{"compound": "WP2", "space_group": "Cmc2_1, #36", "system": "[001], [100] shear strain component = +6.75%", "method": "OFR2", "electronic DOS in a window of about ±0.2 eV centered on the Fermi energy [states/eV per atom]": 0.177, "strain energy per atom [meV per atom]": 32.98, "shear stress σ_s [GPa]": 10.47}
{"compound": "ordered CaHf0.5Ti1.5Ir2", "space_group": "C222, #21", "system": "in the unit cell of Ca2HfZr3Ir4", "method": "GGA-PBEsol", "electronic DOS in a window of about ±0.2 eV centered on the Fermi energy [states/eV per atom]": 0.872}
{"compound": "Sc3Ga", "space_group": "Pm-3m, #221", "method": "rMS-RPBEl", "electronic DOS in a window of about ±0.2 eV centered on the Fermi energy [states/eV per atom]": 1.715, "mean Fermi velocity ⟨v_F⟩ [10⁵ m/s]": 2.003, "ΔE relative to P63/mmc [meV per atom]": 21.17}
{"compound": "ZrCoAs", "space_group": "P4/nmm", "system": "on the lattice of ZrIrAs", "method": "DFT-LDA", "electronic DOS in a window of about ±0.2 eV centered on the Fermi energy [states/eV per atom]": 1.033}